Computed values

[DFT-PBEsol] triclinic Cs2S2O7 [No. 1]: volume = 20.6 Å³ per atom
[DFT (r2SCAN)] orthorhombic AgCuZnO4 [No. 74]: volume = 12.1 Å³ per atom
[DFT (r2SCAN)] orthorhombic In2Ta3S6 [No. 38]: volume = 21.3 Å³ per atom
[r2SCAN+rVV10] orthorhombic Li2TiS3 [No. 44]: volume = 16.4 Å³ per atom